| Crystal | Symmetry | Case | Theory | Remark | Result |
|---|---|---|---|---|---|
| 4H-silicon carbide | P63mc, no. 186 | vacancy–oxygen complex (VSi–OC), 4H polytype, charge 0, spin 1, on the hexagonal site of C and the quasi-cubic site of Si, about Cs symmetry, nucleus: C with 4 Si at 1.88 to 1.90 Å, 2.95 Å from the atom with the most spin, mean of 2 alike | r2SCAN on HSE06 geometries | - | ∫(ρ↑ − ρ↓) dV over the atom's Voronoi cell 0.034 electrons |
| amorphous TiO2 with 4.1 OH per 100 Å² of surface | - | reaction Hf(NO3)4 → Hf(NO3)3* + NO3*, 1.46 nm² cell | ωB97M-V//r2SCAN+rVV10 | not checked against measurements; one patch of a glass that a learned potential made | E(adsorbed products) − E(separated reactants), with the surface annealed -1.68 eV |
| the gas-phase dissociative ionization e⁻ + SeH(CF3) → Se(CF3)⁺ + H + 2 e⁻ | - | - | B2GP-PLYP-D3(BJ)//ωB97X-D3(BJ) | not checked against measurements | thermochemical threshold E_th(0 K) 13.13 eV |
| Co solute at the fcc Rh Σ5 (001) twist boundary | - | substituting for Rh, 2.77 solute atoms per nm² | LDA | - | magnetic moment of the Co impurity 1.44 μ_B |
| Al(CH3)Cl2/Cu(111) | - | - | rev-vdW-DF2 | this method missed its lab check on binding energies | harmonic free energy of adsorption at 10 Pa and 200 °C 0.07 eV; harmonic free energy of adsorption at 10 Pa and 300 °C 0.32 eV; harmonic free energy of adsorption at 10 Pa and 400 °C 0.57 eV |
| free-standing HfO2 slab (parent phase: polar orthorhombic Pca21, orientation: (011), cation layers: 4) | - | polar axis c, with 1 × (OH⁻ added on the positive face and H⁺ added on the negative face) per 37 Å² cell | r2SCAN+rVV10 | not checked against measurements | σ_surf along the 5.22 Å cell vector (tension-positive convention) -0.91 N/m; τ_⊥ (surface stress normal to the 5.22 Å cell edge, tension positive) 3.74 N/m; absolute shear surface stress along the 5.22 Å lattice vector 0.12 N/m |
| the gas-phase dissociative ionization e⁻ + Te(SiMe3)Cl → TeCl⁺ + SiMe3 + 2 e⁻ | - | - | PBE0-D3(BJ)//ωB97X-D3(BJ) | not checked against measurements | thermochemical threshold E_th(0 K) 11.67 eV |
| perovskite SrTiO3 with 6 Y for Sr and 6 Al for Ti in 8 formula units | - | one quasi-random cell, stress-free, space group Pm, pseudocubic axes a ≤ b ≤ c, single domain at 0 K and fixed strain | r2SCAN+rVV10 with PBEsol's Born charges and ε∞ | this method missed its lab check; omits the quantum motion that keeps real SrTiO3 non-polar | average total (electronic + ionic) dielectric constant 23.3; static ε_r (E ∥ a) 26.0; static relative permittivity along the b axis 21.2; static dielectric constant along c 22.8 |
| gas-phase dissociation Ge(OH)(acac)⁻ → Ge(OH)⁻ + acac | - | acac: acetylacetonato | ωB97M-V//ωB97X-D3(BJ) | not checked against measurements | energy change on dissociation at 0 K 4.12 eV |
| Au (gold) | - | niobium on a lattice site (NbAu) | RPBE | the same calculation in PBEsol missed its lab check | defect relaxation volume -0.1 Å³; dE_f/dε for biaxial strain in the (111) plane, tension positive 0 meV/%; formation energy change per unit tensile strain under [100] uniaxial stress 0 meV/% |
| In-Ga-O in the amorphous phase (In:Ga at. ratio 2:1) | - | O atom (bonded to 2 In and 1 Ga; to 3 In and 1 Ga without the defect; 1.78 Å from the defect) at interstitial H (charge +1; as a hydroxyl; nearest metals Ga at 2.5 Å, Ga at 2.6 Å, Ga at 2.6 Å, In at 2.8 Å and In at 2.9 Å) | r2SCAN | such values missed their lab check; a learned potential made the glass | ¹⁷O QCC (C_Q) -2.46 MHz; quadrupolar asymmetry parameter η_Q 0.43 |
| La1 Ni1 Sn1 | Pnma, no. 62 | r2SCAN structure, axes b < c < a | LAK + Boltzmann transport with a constant mean free path | the same calculation in r2SCAN missed its lab check | ordinary low-field Hall coefficient R_H for B ∥ a at 295 K (negative for electrons) 5.36 ×10⁻¹⁰ m³/C; 295 K ordinary Hall coeff. (low field, B along b, − for electrons, + for holes) 4.00 ×10⁻¹⁰ m³/C; ordinary part of the weak-field Hall coefficient at 295 K for H//c (R_H < 0 if electron-like) 0.090 ×10⁻¹⁰ m³/C; ordinary R_H at 295 K (low-field limit, directional average, negative if electron-like) 3.15 ×10⁻¹⁰ m³/C |
| O interstitial in amorphous In-Ga-O (In:Ga = 1:5) | - | mean over sites | HSE06 (relaxed in HSE06) | a learned potential made the glass; not checked against measurements, and a related check on crystals missed | effective U parameter (correlation energy) -0.79 eV |
| loss of one I atom from adsorbed SiClI2 to the Ni/Si-terminated NiSi(111) surface, leaving SiClI* and I* | - | - | harmonic transition-state theory on rev-vdW-DF2 | this method missed its lab check on barriers; the surface itself rearranges; a bond is so stretched that an adsorbate may be little more than its pieces | 300 °C reverse rate constant per site at unit coverages, log10(k/s⁻¹) 5.7 |
| a-In–Ga–Zn–O with cation ratio In:Ga:Zn = 5:1:3 | - | O atom (bonded to 2 In and 2 Zn; 2.96 Å from the defect) at an O vacancy (charge 0; the missing O was bonded to 1 Ga and 2 Zn; nearest metals Ga at 1.6 Å, Zn at 1.7 Å, Zn at 1.7 Å, Zn at 3.0 Å and Zn at 3.2 Å) | LAK on r2SCAN geometries | such values missed their lab check; a learned potential made the glass | ¹⁷O QCC (C_Q) 1.59 MHz |
| cleavage of the Pt(PF3)–PF3 bond in gas-phase Pt(PF3)2 | - | - | B2GP-PLYP-D3(BJ)//ωB97X-D3(BJ) | not checked against measurements | BDE(0 K) 1.96 eV |